ZrO2 with the monoclinic P21/c structure, Ba acceptors on 3.12% of the cation sublattice, O-site vacancies (1.56%) providing charge compensation, Zr31BaO63 SQS supercell, one configuration, matched to the polar phase's (001) plane at +1% biaxial strain, own lowest-energy orientation
functional: r²SCAN+rVV10
remark: not checked against measurements
pseudocubic lattice parameter, shortest axis: 5.113 angstrom
intermediate pseudo-cubic cell parameter: 5.248 angstrom
largest of the three pseudocubic cell lengths: 5.344 angstrom

low-density a-InGaZnO4 (ρ = 5.24 g/cm³), O atom (bonded to 2 In and 1 Zn; to 1 In and 2 Zn without the defect; 2.77 Å from the defect) at an O vacancy holding one H (charge -1; as H on metal; the missing O was bonded to 1 In and 2 Zn; nearest metals In at 1.7 Å, Zn at 1.8 Å, Zn at 1.9 Å, Zn at 2.5 Å and Zn at 3.2 Å)
functional: r2SCAN
remark: such values missed their lab check; a learned potential made the glass; metals trap two of the electrons, and in HSE06 such forms are almost never as stable as charge +1
¹⁷O QCC (C_Q): 6.06 MHz
electric field gradient asymmetry parameter: 0.23